| compound | space group | theory | result |
|---|---|---|---|
| Ga4HfSc | Immm | r2SCAN | absorption cross section per unit volume of a small sphere in water from 400 to 700 nm 11 μm²/μm³; absorption cross section per unit volume of a small sphere in water from 700 to 1350 nm 5.0 μm²/μm³ |
| SnSr2S3F2 | Pnma | r2SCAN | electron effective mass m* 0.89 m_0 |